Calculated properties

* one scandium atom incorporated on the silicon sublattice of CoSi at 3.0 Å below the Co/Si-terminated (100) face: RPBE on rescaled rev-vdW-DF2 geometries (remark: the same calculation in rev-vdW-DF2 missed its lab check on pure metals; the clean slab may be magnetic) substitution energy of Sc for Si relative to bulk Sc and bulk Si 0.87 eV
* monoclinic HfO$_{2}$, hafnium–oxygen divacancy (V$_\text{Hf}$–V$_\text{O}$), on the O site with 3 Hf neighbours at a mean 2.08 Å, net spin 1 μB at charge -1 and 0 μB at charge -2: r²SCAN (remark: one charge is never the lowest (negative U); the host also self-traps holes; such energies were too low in their lab check) vertical excitation energy from the VBM to the defect level, initial charge state -1 2.20 eV
* initial complex formed between Sc(CH$_{3}$O)$_{2}$Cl and CH$_{3}$OH in the gas phase before protolytic cleavage to Sc(CH$_{3}$O)$_{3}$ and HCl, singlet: r2SCAN-D4//ωB97X-D3(BJ) (remark: not checked against measurements) enthalpy at 298 K with respect to the infinitely separated reactants -107.2 kJ/mol
* amorphous indium-zinc oxide (1:5 In:Zn), O atom (neighbours Zn at 1.97 Å (which has 4 O), Zn at 1.98 Å (4 O), Zn at 1.99 Å (4 O), In at 2.10 Å (5 O); 3.58 Å from the defect) at an O vacancy (charge +2; the missing O was bonded to 1 In and 2 Zn; nearest metals In at 2.1 Å, Zn at 2.3 Å, Zn at 2.4 Å, Zn at 3.1 Å and Zn at 3.1 Å), 1 eV broadening, energy scale calibrated to ZnO's measured peak: r2SCAN with half a core hole (remark: such values missed their lab check; a learned potential made the glass) O K-edge XANES onset energy at σ = 0.25 Mb 531.76 eV, spectral centroid E$_{c}$ of the oxygen K-edge absorption in the range 528 to 548 eV 538.90 eV, O K-edge NEXAFS peak position (1st of 2) 533.9 eV, O K-edge absorption peak energy (2nd of 2 peaks) 538.1 eV